α-cristobalite SiO2(101) with 4.9 single silanols per nm², surface O atom (bonded to Si, and to Hf of the adsorbate; 0.4 Å below the adsorbate-free surface's top heavy atom) beside the adsorbed product of the step Hf-O-H* + Hf(NMe2)4 → Hf-O-Hf(NMe2)3* + HNMe2 (earlier: HfCl4 binds at O-H and loses Cl as HCl, then H2O replaces the grafted group's Cl with OH, releasing HCl (three times)), coverage 0.61 per nm² by r2SCAN+rVV10 (remark: the product may have lower forms) => bond length O-Si 1.61 Å, bond length O-Hf (to the adsorbate) 1.96 Å